First-principles data

Formula & System & Theory & Remark & Log10 of the uptake rate on bare Si over that on Si3N4 (400 °C) \\
\hline
bare Si(100), with buckled dimers (p(2×2)) versus amorphous Si3N4 with 4.3 NH2 and 4.3 NH per nm² & initial uptake of BCl3 with no inhibitor, at 10 Pa precursor & transition-state theory on r2SCAN+rVV10 (no better than guessing on published processes) & this method missed its lab check on sticking probabilities; first steps on ideal surfaces, not a film's selectivity; one patch of a glass that a learned potential made; the slab has a lower form; this approach missed its lab check on selectivity; uptake on bare Si may be too high & -0.1 \\